DFT results

crystal  space group  system  method  mean distance to the closest neighbouring atom [Å]  slab thickness between the outermost nuclei [Å]  min. internuclear distance [Å]
Mo<sub>2</sub>Nb (10-10)  P-3m1  15.5 Å film  DFT (r2SCAN)  2.663  13.92  2.521